{"compound": "bare In0.5Ga0.5As(110) surface", "system": "surface Ga atom (bonded to 3 As, and to As of the adsorbate; 0.6 Å below the adsorbate-free surface's top heavy atom) beside intact adsorbed AsH3, surface concentration Γ = 0.69 nm⁻²", "method": "r²SCAN+rVV10", "remark": "the alloy is an ordered stand-in", "shortest Ga–As bond [Å]": 2.45, "longest Ga–As bond [Å]": 2.46, "d(Ga–As_ads) [Å]": 2.64}